First-principles data

Q: What does r²SCAN with HSE06 band edges give for N on Te's site in Cu2Al2TeSe3 (C2)?
A: The (0/-) defect level above the top of the valence band is 0.08 eV and the (0/-) defect level below the bottom of the conduction band is 2.01 eV.

Q: What does r²SCAN+rVV10 with HSE06 band edges give for the O_As defect in Cd2Ge2As3P (C2) (site 4c at 0.25 0.26 0.72, in the growth that favours it most) (remark: further charges may be stable)?
A: The ΔE_f(q = +1) with the Fermi energy at the VBM is 1.68 eV, the ΔE_f(q = 0) with the Fermi energy at the VBM is 2.10 eV and the ΔE_f(q = -1) with the Fermi energy at the VBM is 2.46 eV.

Q: What does r²SCAN+rVV10 with HSE06 band edges give for the Te_i defect in magnesium cadmium telluride MgCdTe2 (Pmn2_1) (remark: further charges may be stable)?
A: The (+/0) defect level above the top of the valence band is 0.26 eV, the (+/0) defect level below the bottom of the conduction band is 2.09 eV, the (0/2-) defect level above the top of the valence band is 2.25 eV and the (0/2-) defect level below the bottom of the conduction band is 0.10 eV.

Task: estimate the r²SCAN with HSE06 band edges result for the N_S defect in K3VO3S (P2_1/m).
Answer: emission bandwidth at room temperature for hole capture by a center of charge -1 0.64 eV